DFT results

triclinic CdBrCl₂ (P-1); HSE06 hybrid DFT; calculated smallest direct band-gap energy Eg,dir 2.69 eV; calculated Eg (with SOC) 2.63 eV